Task: estimate the r2SCAN+rVV10 on r2SCAN geometries result for cleavage on the (111) plane of NaCl [Fm-3m] (with a stepped cut in a cell of 7.92 × 7.92 Å at 60°) (remark: not checked against measurements; may depend on the slab's thickness; may be of another magnetic state).
Answer: relaxed work of separation W_sep for the lowest-energy structure found with r2SCAN (both surfaces combined) 1.018 J m⁻²

Task: estimate the ωB97X-D3(BJ) result for the Zn(C₂H₅)₂ + SiH₂Cl₂ → Zn(SiHCl₂)(C₂H₅) + C₂H₆ silylation transition state in the gas phase (singlet path).
Answer: length of the forming H–C bond 1.44 Å and Mayer bond order of the incipient H···C bond 0.32

Task: estimate the r2SCAN result for a Zn atom (bonded to 4 O; 3.03 Å from the defect) at interstitial H (charge -1; as a hydroxyl; nearest metals Zn at 2.3 Å, Zn at 2.4 Å, Ga at 3.0 Å, In at 3.0 Å and Zn at 3.0 Å) in low-density a-InGaZnO₄ (ρ = 5.53 g/cm³) (remark: such values missed their lab check; a learned potential made the glass; metals trap two of the electrons, and in HSE06 such forms are almost never as stable as charge +1; includes a lasting rearrangement of the glass; the sign means little, as η is near 1).
Answer: C_Q(⁶⁷Zn) 30.3 MHz and EFG asymmetry parameter η 0.96

Q: What does r2SCAN ΔSCF on r2SCAN+rVV10 geometries give for a Ge atom (bonded to 4 O) of gaseous tetramethoxygermane (Ge(OMe)4) (isolated molecule) (remark: a 3p hole stands in for the 3d one)?
A: The Ge 3d5/2 binding energy (referenced to the vacuum level, calibrated to one measured line) is 37.37 eV, the Ge 3d5/2 XPS peak shift in binding energy, referenced to Ge with 4 bonded H neighbours in GeH₄ vapour is 0.52 eV, the Ge 3d5/2 initial-state shift vs. Ge bound to 4 H in GeH₄(g) is 0.90 eV and the final-state relaxation contribution to the Ge 3d5/2 chemical shift from germanium bonded to 4 hydrogen atoms in the free GeH₄ molecule is -0.38 eV.

Task: estimate the HSE06 on r2SCAN+rVV10 geometries result for w-AlN:Gd with Gd at 33.3% of cation sites ((0001) film at -2% biaxial strain, one quasi-random Al32Gd16N48 cell, lowest unconstrained path found for polarization reversal in 48 formula units) (remark: not checked against measurements).
Answer: ferroelectric switching energy barrier 13.6 meV per formula unit

Task: estimate the r2SCAN result for Cl at the (10-13)[1-210] symmetric tilt grain boundary in hcp Ru (substituting on the most open Ru site, one solute atom per 0.67 nm²) (remark: this method missed its lab check).
Answer: segregation energy ΔE_seg from a bulk Ru substitutional site (negative if bound) -0.84 eV

Task: estimate the HSE06 (partly with r2SCAN force constants) + T-matrix and Boltzmann transport result for La at the C position in 4H-silicon carbide (4H polytype, hexagonal (h) C site, charge -1, La relaxed off the site, no free-carrier scattering, 1e20 defects/cm³) (remark: the same calculation in r2SCAN missed its lab check on dopants that give free carriers; the defect's scattering is probably a little low; from a small supercell, whose images affect the defect strongly).
Answer: average phonon-defect scattering rate at 2 THz 3.6 ns⁻¹, average phonon-defect scattering rate at 3 THz 120 ns⁻¹, average phonon-defect scattering rate at 4 THz 530 ns⁻¹, average phonon-defect scattering rate at 6 THz 91 ns⁻¹, average phonon-defect scattering rate at 8 THz 200 ns⁻¹ and average phonon-defect scattering rate at 12 THz 200 ns⁻¹

Task: estimate the ωB97M-V//r2SCAN+rVV10 result for the reaction N-H* + MoO2Cl2 → N-MoO2Cl* + HCl at a full inhibitor layer of benzotriazole (bound by benzotriazole + NH2* → C6H4N3* + NH3; 3.4 per nm²) on a-Si₃N₄ with an areal density of 4.3 per nm² for NH₂ and 4.3 per nm² for NH (1.16 nm² cell) (remark: not checked against measurements; its edge-sharing tetrahedra may be unusually reactive; one patch of a glass that a learned potential made; other bonds change too; the slab has a lower form).
Answer: reaction energy from the separated reactants to the separated products 0.40 eV